We ran MACE-MPA-0 (machine-learned potential) on the barium bismuth aluminum oxide BaBi₂Al₂O₇ (R32) (+1.5% (0001) biaxial strain, out-of-plane dimension fixed) and found that its lowest ω_opt(Γ) (< 0 if imaginary) is -36.43 cm^-1. We ran HSE on TiIr intermetallic (Cmmm) (ε_biax = -0.75% in the (001) plane) and found that its lowest ω_opt(Γ) (< 0 if imaginary) is 108.8 cm^-1. We ran HSEsol on SiGe4C (P3m1) and found that its lowest ω_opt(Γ) (< 0 if imaginary) is 67.61 cm^-1. When the vanadium thallium fluoride VTl₂F₄ (I4/mmm) is calculated with HSE, the lowest ω_opt(Γ) (< 0 if imaginary) is 27.36 cm^-1. When the tantalum oxide Ta₂O₅ (C2/m) (ε_biax = +1% in the (100) plane) is calculated with r²SCAN, the lowest ω_opt(Γ) (< 0 if imaginary) is 101.6 cm^-1, the average high-frequency dielectric constant is 3.515 and the n∞ (orientational average) is 1.875. Experiment gives unstrained Ta2O5 (phase not stated) an electronic permittivity of 4.8 and a refractive index of 2.24 (single crystal, at 514.5 nm). When K₂AcSbSe₄ (P2/m) is calculated with PET-OMat-S (machine-learned potential), the lowest ω_opt(Γ) (< 0 if imaginary) is -58.34 cm^-1. We ran GGA-PBEsol on Ti₄Zn₃ intermetallic (P6/mmm) and found that its lowest ω_opt(Γ) (< 0 if imaginary) is 130.5 cm^-1. We ran GGA-PBEsol on the magnesium zinc tin arsenide MgZnSn₂As₄ (I-4) and found that its lowest ω_opt(Γ) (< 0 if imaginary) is 56.27 cm^-1, its lattice thermal conductivity at room temperature, averaged over x, y and z is 9.193 W/m-K, its κph(300 K) perpendicular to the c axis is 8.986 W/m-K and its average lattice thermal conductivity of the isotopically pure crystal at room temperature is 9.367 W/m-K. We ran HSE on Fe3PtPd2 (Cmmm) (remark: doubtful: it relaxed to a cell whose proportions differ from the given one's by over 8%) and found that its lowest ω_opt(Γ) (< 0 if imaginary) is -257.0 cm^-1. We ran r²SCAN on TiPd (P4/nmm) and found that its lowest ω_opt(Γ) (< 0 if imaginary) is 122.7 cm^-1. When the magnesium nickel sulfide MgNi₃S₄ (P-43m) (+3% shear, axes [001] and [110]) is calculated with GGA-PBEsol, the lowest ω_opt(Γ) (< 0 if imaginary) is 97.96 cm^-1. We ran SevenNet-l3i5 (machine-learned potential) on NiAg₇ intermetallic (Fm-3m) and found that its lowest ω_opt(Γ) (< 0 if imaginary) is 72.44 cm^-1. When the titanium cobalt silicide TiCoSi (P4/nmm) (under 15 GPa) is calculated with LDA, the lowest ω_opt(Γ) (< 0 if imaginary) is 184.1 cm^-1. We ran PET-OMat-S (machine-learned potential) on the yttrium indium arsenide YIn₄As₅ (I-4m2) and found that its lowest ω_opt(Γ) (< 0 if imaginary) is 27.90 cm^-1. We ran GGA-PBEsol on scheelite-type ZrSiO₄ (ε_biax = +2.4% in the (001) plane) and found that its lowest ω_opt(Γ) (< 0 if imaginary) is 192.6 cm^-1. When Ga₄Te₃Se (Pm) (+1.5% shear, axes [100] and [010]) is calculated with r2SCAN+D3(BJ), the lowest ω_opt(Γ) (< 0 if imaginary) is 49.60 cm^-1.